| compound | space group | method | N(E) within ~0.2 eV of EF [states/eV per atom] |
|---|---|---|---|
| HfCuSiAs | P4/nmm | DFT (r2SCAN) | 0.158 |